Calculated properties

With r2SCAN+rVV10, we obtain for SnBiSbTe₄ (space group #12) an electron band mass of 0.16 m0.
Calculations on ordered K₁.₅Na₀.₅Ga₃ (space group #107) with LDA (remark: doubtful) yield an electron band mass of 0.24 m0.